Computed values

| Compound | Space group | Case | Method | Result |
|---|---|---|---|---|
| BaCaTi2O6 | P4/mmm | - | DFT-PBE | length of lattice vector a 5.609 Å; lattice parameter c 3.950 Å; theoretical density 4.932 g/cm3; average distance from each atom to its closest neighbor 2.140 Å; average distance from Ca to its 12 nearest neighbors 2.777 Å |
| Al3BiAsSb | P3m1 | lead atom occupying an aluminum lattice site (PbAl) (next to 1 As and 3 Sb), substituted fraction x = 1/12 | DFT-r2SCAN | length of lattice vector a 4.339 Å; lattice parameter c 10.63 Å; average of the 4 shortest interatomic distances from the doping site 2.873 Å; ΔV_atom/V_atom 3.147 % |